Crystal & Case & Functional & Remark & Result \\
\hline
an As dangling bond (backed by two Ga and one In) with added Cl near the interface of Al2O3 on In0.5Ga0.5As(110) & 1.0 Å into the In0.5Ga0.5As from interface 2, the lower (110) face of In0.5Ga0.5As against Al2O3 & HSE & one site in one model; the site was built around H, so may be tight; a lower structure may be missing; the passivant also bonds to other atoms; a nearby site is lower; a lower state of another sort isn't counted; not checked against measurements & ΔE$_{rxn}$ for passivation at E$_F$ = (E$_C$ + E$_V$)/2 of In$_{0.5}$Ga$_{0.5}$As (molecular Cl$_2$ reservoir, negative = exothermic) 0.29 eV; reaction energy for defect + HCl → passivated defect + 1/2 H$_2$ (negative if exothermic), Fermi level at midgap of In$_{0.5}$Ga$_{0.5}$As 1.27 eV \\
a Si dangling bond (backed by two Si and one Ge) with added Cl near the interface of SiO2 on Si0.5Ge0.5(001) strained to Si & 0.8 Å into the Si0.5Ge0.5 from interface 2 & HSE & one site in one model; the site was built around H, so may be tight; a lower structure may be missing; not checked against measurements & ΔE$_{rxn}$ for passivation at E$_F$ = (E$_C$ + E$_V$)/2 of Si$_{0.5}$Ge$_{0.5}$ (molecular Cl$_2$ reservoir, negative = exothermic) -1.98 eV; reaction energy for defect + HCl → passivated defect + 1/2 H$_2$ (negative if exothermic), Fermi level at midgap of Si$_{0.5}$Ge$_{0.5}$ -1.00 eV \\